Compound  System  Method  Remark  Result
a free-standing (110) film of 6 cation layers cut from tetragonal (P42/nmc) ZrO2  indexed on a 3.6 × 3.6 × 5.2 Å cell, 2×1 cell, bare, held to its symmetry  PBEsol on r2SCAN+rVV10 geometries  not checked against measurements; keeps its phase only while its symmetry is held  surface energy γ (mean of both faces) 1.65 J/m²; relative energy ΔE referenced to monoclinic P21/c bulk 533.1 meV per cation; absolute value of the vacuum-level discontinuity across the film 0.00 eV
free-standing (-111) slab of monoclinic (P21/c) Hf₀.₅Zr₀.₅O₂ with 5 cation layers  Hf planes alternating with Zr planes, NH₃ coverage: 1 per 44 Å² cell on each face  r2SCAN+rVV10  not checked against measurements  surface energy γ (mean of both faces, relative to the crystal and free NH3 at 0 K) 0.94 J/m²; formation energy relative to monoclinic P21/c bulk and gas-phase NH₃ at 0 K 258.7 meV per cation; E_ads per NH₃ on the clean slab (negative if exothermic) -1.334 eV
isolated slab with 8 metal-atom layers built from bulk ferroelectric Pca21 HfO₂ in the (011) orientation  polar axis ∥ c, biaxial strain ε = -3%, 1 × (OH⁻ on the +P face, H⁺ on the −P face) added per 35 Å² surface cell  r2SCAN+rVV10  not checked against measurements; it may have no barrier to the lower form; only metastable  surface energy γ (mean of both faces, relative to the equally strained crystal and free H2O at 0 K) 1.43 J/m²; energy relative to the bulk monoclinic (P21/c) phase without strain and free H2O at 0 K 516.1 meV per cation; reaction energy relative to the bare film per pair of charges added to the surfaces, with uptake of H₂O (negative if favorable) -4.661 eV; relative energy (vs. this slab's lowest-energy structure found) 7 meV per cation